Calculated properties

Calculations on the (110) surface of β-Ga2O3 (C2/m) (12.0 Å film) with PBEsol (remark: doubtful: it includes the strain energy of another functional's geometry) yield a surface energy of 1.7 J/m2. With PBE, we obtain for the (001) surface of Ta2NbC3 (Immm) (9.5 Å film) a surface energy of 3.3 J/m2. With PET-MAD-S 1.6 (machine-learned potential), we obtain for ordered LiBr<sub>0.75</sub>Cl<sub>0.25</sub> (No. 221) a bulk modulus of 29 GPa. With SCAN, we obtain for the (0001) surface plane of t-Te (film 11.9 angstroms in thickness) (remark: doubtful: the gap is so narrow that the bands may be crossed or inverted) a calculated band gap of 0.1 eV. In the lab, bulk Te (hexagonal, P3121) shows a band gap of 0.34 eV.